## rutile-structured TiO₂ with 2 aluminum substituted for titanium and 1 missing oxygen atom per 8 formula units, lowest arrangement found, (110) film at -1% biaxial strain, space group Cm
r²SCAN+rVV10 results
remark: not checked against measurements
strain energy relative to the unstrained cell: 10.1 meV per formula unit
mean biaxial stress (negative if compressive): -5.5 GPa